According to r2SCAN, Bi<sub>4</sub>YIn<sub>3</sub>O<sub>12</sub> (P1) has a calculated density of 8.374 g/cm^3, a ⟨d<sub>NN</sub>⟩ of 2.175 angstrom, an a-axis length of 5.667 angstrom, a b-axis lattice constant of 6.033 angstrom, a cell length c of 8.475 angstrom and an average distance d<sub>avg</sub> from In to the 6 nearest atoms of 2.201 angstrom.
At the MACE-MPA-0 (machine-learned potential) level, neutral interstitial oxygen (O<sub>i</sub>) in sodium aurate (Cmcm) (48-atom cell, from the pure elements) shows a formation energy of 0.91 eV.
According to PBEsol, GaBN<sub>2</sub> (P3m1) has a theoretical smallest direct gap of 3.319 eV.
According to LDA, the (100) Mo<sub>5</sub>Ag surface (P2/m) (10.7 Å film) (remark: doubtful: it includes the strain energy of another functional's geometry) has a γ<sub>surf</sub> of 3.19 J/m^2.
According to r2SCAN+SOC, the (11-20) HfWSi<sub>2</sub>C<sub>4</sub> surface (P3m1) (6.4 Å film) (remark: doubtful: it includes the strain energy of another functional's geometry) has a γ<sub>surf</sub> of 1.66 J/m^2.
At the HSE06 level, BaLaAs (Fmmm) shows a cell volume per atom of 33.7 Å^3/atom.
According to HSE06, the (001) ε-Au<sub>3</sub>In surface (10.3 Å film) has a theoretical E<sub>gap</sub> of 0.00 eV.
At the HSE06 level, a neutral Li vacancy in RbLi2YCl6 (R-3) (40-atom cell) shows a theoretical largest E<sub>g</sub> near the Fermi energy of 6.505 eV, a theoretical HOMO-LUMO gap of 0.000 eV, a net magnetic moment of the simulation cell (spin only) of 1 μB and a maximum spin magnetic moment on a single atom of 0.120 μB.